Calculations on Pt(111) slab, initially bare, with H surface coverage of 11.2 atoms per square nanometre (0.80 nm^2 surface supercell) with r2SCAN+rVV10 (remark: from a provisional projection; r2SCAN+rVV10's magnetism here may be an artefact) yield a mean H–Pt pair ICOHP at the fcc adsorption site (added H coordinated by 3 Pt) of -1.68 eV and an average ICOBI(H–Pt) (added H at fcc site, bound to 3 Pt) of 0.23.
With LAK on r2SCAN geometries, we obtain for an O atom (bonded to 1 In, 1 Ga and 2 Zn; 3.60 Å from the defect) at interstitial H (charge -1; as a hydroxyl; nearest metals In at 2.4 Å, In at 2.5 Å, Ga at 2.9 Å, Ga at 2.9 Å and In at 3.1 Å) in amorphous In-Ga-Zn oxide (In:Ga:Zn = 4:2:3) (remark: such values missed their lab check; a learned potential made the glass; it may ionize in a larger cell; metals trap two of the electrons, and in HSE06 such forms are almost never as stable as charge +1; includes a lasting rearrangement of the glass) a ¹⁷O C_Q of -2.57 MHz.